With r²SCAN with HSE06 band edges, we obtain for interstitial Cl in monoclinic ZrO2 (space group P21/c) (in the growth that favours it most, with chemical potentials relative to the elements of -1.2 eV for Cl) (remark: a lower state may be missing; not checked against measurements) a formation energy in the +2 charge state with the Fermi level at the valence band maximum of 2.33 eV, a formation energy in the +1 charge state with the Fermi level at the valence band maximum of 3.62 eV, a formation energy in the 0 charge state with the Fermi level at the valence band maximum of 5.41 eV, a formation energy in the -1 charge state with the Fermi level at the valence band maximum of 7.29 eV and a defect formation energy E^f for a mid-gap Fermi level of 4.69 eV.

With r²SCAN with HSE06 band edges, we obtain for W on C's site in 3C-SiC (space group F-43m) (in the growth that favours it most, with chemical potentials relative to the elements of -0.15 eV for W and -0.2 eV for C) (remark: an unsure finite-size correction; not checked against measurements) a formation energy in the +4 charge state with the Fermi level at the valence band maximum of 5.76 eV and a formation energy in the +3 charge state with the Fermi level at the valence band maximum of 5.85 eV.